Simulation summary

When Hf2GaN [P63/mmc] is calculated with DFT-r2SCAN, the bulk modulus B_0 is 172 GPa.